Simulation summary

Al_In in AgInSe2 in R-3m, rhombohedral (1 in every 7 substituted) was studied in r²SCAN+SOC, where its calculated gap between filled and empty levels equals 0.000 eV.